monoclinic Ca2CrO7P (#8), Va(Ca)^{0} defect, 33 atoms/cell by r²SCAN (remark: doubtful: differences from other cells or methods may come from unequal k-meshes, smearings or other settings) => largest spin moment on one atom 0.478 μB